Crystal & Symmetry & Case & Theory & Remark & Result \\
\hline
Cr2Ir9Ni & P4/mmm, No. 123 & neutral Ni_Cr, 48-atom supercell, referenced to the pure elements & r2SCAN+rVV10 & doubtful & defect formation energy 1.30 eV \\
LaPSc & I4/mmm, No. 139 & - & DFT-r2SCAN & - & a 4.239 Å; unit cell dimension c 15.82 Å; D_calc 5.021 g/cm^3; average distance from each atom to its closest neighbor 2.918 Å; minimum distance between any two atoms 2.803 Å \\
orthorhombic silicon diarsenide & - & 2D sheet, 3 monolayers & PBEsol+D3 & - & IP 5.10 eV \\
Mn7P4 & P-6m2, No. 187 & - & BEEF-vdW & - & density of states within about 0.4 eV of the Fermi energy 0.757 states/eV per atom; spin polarisation in the vicinity of the Fermi level -21.70 %; highest spin magnetic moment among all atomic sites 3.590 μB \\
Al4Ca2GePd3 & P-4m2, No. 115 & - & DFT-HSE06 & - & density of states within about 0.4 eV of the Fermi energy 0.382 states/eV per atom \\
TiRh5 & Cmmm & (100) surface, 3.8 Å film & DFT (LDA) & - & density of states within about 0.2 eV of the Fermi energy 1.831 states/eV per atom \\
Al3Fe8Sc & P3m1, No. 156 & - & DFT-PBEsol & - & density of states within about 0.4 eV of the Fermi energy 1.081 states/eV per atom; spin polarisation in the vicinity of the Fermi level -1.39 %; highest spin magnetic moment among all atomic sites 1.218 μB \\
Pd2AgZn & Fm-3m & Co substituting for Pd, 1 in 16 & DFT-PBEsol & - & density of states within about 0.4 eV of the Fermi energy 0.338 states/eV per atom; spin polarisation in the vicinity of the Fermi level -31.48 %; highest spin magnetic moment among all atomic sites 1.283 μB \\